According to B3LYP-D4/C-PCM with no outer waters, aqueous [Cd(HPO4)(H2O)5] (distorted octahedral, singlet, ligand bound by 1 phosphoryl O, protonated at phosphoryl O; ligand, in any protonation state: phosphate) has a bond length from Cd to the ligand's phosphoryl O of 2.260 Å, a shortest bond length from Cd to water of 2.313 Å and a longest bond length from Cd to water of 2.433 Å.